Calculated properties

formula, space group, case, theory, work function [eV]
tetragonal SrCo2Ge2, "I4/mmm, No. 139", "(101) surface plane, outermost layer Ge, subsurface Co", r2SCAN, 4.32
shandite Co3Sn2S2, -, "(01-12) surface plane, outermost layer CoSn2, subsurface S", r2SCAN, 4.10
orthorhombic Eu2BiS4, "Pnma, No. 62", "(100) surface plane, outermost layer S, subsurface Bi (out of BiS) and S", r2SCAN, 5.27
antiperovskite Ba3SnO, Pm-3m, "(100) surface, ending in half a plane of Ba2O over BaSn", r2SCAN+rVV10, 1.76